Computed values

With r²SCAN, we obtain for C replacing N (next to 2 Hf, 3 Sc and 1 Zr) in ordered ScHf0.75Zr0.25N2 in R-3m (1 in 16) a ΔE_sub of 1.86 eV.
Calculations on Se replacing Cl (next to 1 Au) in Cs2CuAuCl6 in I4/mmm (1 in 18) with r²SCAN yield a ΔE_sub of 1.96 eV.
Calculations on Pb replacing Li in Li2VF6 in P42/mnm (1 in 8) with WC (remark: doubtful: it includes the strain energy of another functional's geometry) yield a ΔE_sub of 2.95 eV.
With r²SCAN+rVV10, we obtain for Al replacing Pt in Pt3In7 in Im-3m (1 in 12) (remark: doubtful) a ΔE_sub of 2.05 eV.
Calculations on Ni replacing Pt in Pt2Si3 in P63/mmc (1 in 16) with MACE-MPA-0 (machine-learned potential) yield a ΔE_sub of 0.39 eV.
With r²SCAN, we obtain for Sb replacing Ge (site 5 of 8) in ordered Sn0.1875Si0.3125Ge0.5 in R3m (1 in 24) a ΔE_sub of 0.81 eV.
Calculations on a substitutional Ga atom in hexagonal close-packed aluminium (1 in 48) with r²SCAN+SOC yield a ΔE_sub of 0.23 eV.
Calculations on S replacing As in KLi2As in R-3m (1 in 16) with r²SCAN (remark: doubtful) yield a ΔE_sub of -0.52 eV.
With MS-PBEl, we obtain for La replacing Ba (site 2 of 2) in 6H-BaFeO3 (1 in 6) (remark: doubtful: it includes the strain energy of another functional's geometry) a ΔE_sub of -2.14 eV.
With HSE, we obtain for In replacing vanadium in m-lanthanum orthovanadate (1 in 4) a ΔE_sub of 9.16 eV.
With OFR2, we obtain for O substituting for B in SrRh2B2 in Fddd (1 in 12) (remark: doubtful: it includes the strain energy of another functional's geometry) a ΔE_sub of -0.32 eV.
Calculations on Sb replacing Ge (site 3 of 5) in SnGe11 in P31m (1 in 66) with GGA-PBEsol (remark: doubtful) yield a ΔE_sub of 0.45 eV.
With rVV10, we obtain for Te replacing Se (site 8 of 9) in VPt4SSe9 in P3m1 (1 in 27) (remark: doubtful: the cells may differ in a second way, such as a distortion that only some of them made, so their differences needn't come from the stated change) a ΔE_sub of 0.22 eV.
Calculations on Zr replacing Nb in PtNb2Te6 in C2/m (1 in 10) with MACE-MPA-0 (machine-learned potential) (remark: doubtful: it includes the strain energy of another functional's geometry) yield a ΔE_sub of -0.91 eV.
Calculations on Zn replacing Al in LaYPd4Al2 in P-6m2 (1 in 8) with GGA-PBEsol yield a ΔE_sub of 0.63 eV.
Calculations on Sr replacing Ca (site 1 of 2) in Ca2RuAgO6 in R3 (1 in 14) with MS-B86bl (remark: doubtful: it includes the strain energy of another functional's geometry) yield a ΔE_sub of 0.22 eV.
With rVV10, we obtain for As replacing Se (site 5 of 5) in Zr2Sn3S5Se5 in P3m1 (1 in 15) (remark: doubtful) a ΔE_sub of 2.00 eV.
With vdW-DF3-opt2, we obtain for Au substituting for Pt in Ba3PtAs4 in C2/m (1 in 5) (remark: doubtful: it includes the strain energy of another functional's geometry) a ΔE_sub of 0.75 eV.
With r²SCAN, we obtain for Bi replacing Ge in Hf3Ti2Ge3 in P63/mcm (1 in 12) a ΔE_sub of 2.01 eV.
With r²SCAN+rVV10, we obtain for Fe substituting for V (9-fold site) in V3Al in P4/mmm (1 in 24) (remark: doubtful) a ΔE_sub of -0.90 eV.
With HSE, we obtain for Al replacing Si in a sheet of silicon monotelluride (1 in 18) (remark: doubtful: it includes the strain energy of another functional's geometry) a ΔE_sub of -0.56 eV.
Calculations on I replacing S (5-fold site) in CrV2S4 in P-1 (1 in 16) with MACE-MPA-0 (machine-learned potential) yield a ΔE_sub of 1.92 eV.
With DFT-LDA, we obtain for Al replacing Mg (next to 3 Ir and 5 Rh) in Mg4IrRh3 in R-3m (1 in 16) (remark: doubtful: it includes the strain energy of another functional's geometry) a ΔE_sub of -1.81 eV.
Calculations on Ca replacing Sn in stannic sulfide in I41/amd (1 in 8) with vdW-DF3-opt1 yield a ΔE_sub of -0.71 eV.